Simulation summary

GLLB-SC run on CaMg2PAs (P3m1) finished: calculated band gap = 2.78 eV
HLE17 run on TiSi2C3 (P3m1), +0.5% biaxial strain in the (10-10) plane finished: calculated band gap = 1.30 eV
HSE06+BSE run on monoclinic AlNbO4 (C2/m), +2% biaxial strain in the (001) plane finished: binding energy of the lowest direct exciton = 1.188 eV, energy of the lowest bright exciton = 4.355 eV, refractive index at 589 nm with excitons = 2.096
GGA-PBEsol run on monoclinic Na2ZnGeSe4 (Pc) finished: density = 4.116 g/cm³, mean distance to the nearest neighbour = 2.509 Å, lattice constant a = 6.352 Å, lattice constant b = 6.308 Å, lattice constant c = 11.85 Å, β of the conventional cell = 121.9 °